PBE predicts that In<sub>2</sub>GaS<sub>3</sub> (indium gallium sulfide) in #71 ((001) in-plane biaxial strain of -1.5%) has a lattice parameter a of 3.834 angstrom, a unit-cell parameter b of 5.634 angstrom, a cell length c of 11.95 angstrom, a D<sub>calc</sub> of 5.088 g/cm^3, a mean distance to the closest neighbouring atom of 2.739 angstrom and a shortest center-to-vertex distance in the S coordination polyhedron of 2.714 angstrom.
r2SCAN predicts that ZrSi<sub>3</sub>C<sub>2</sub>Ge<sub>2</sub> in #156 has a lattice parameter a of 3.222 angstrom, a cell length c of 13.49 angstrom, a D<sub>calc</sub> of 4.721 g/cm^3 and a mean distance to the closest neighbouring atom of 2.111 angstrom.